At the PET-OMAD-S (machine-learned potential) level, Al_As in a sheet of tin arsenide (SnAs) (1 in 18) shows a substitution energy E_sub of 1.5 eV.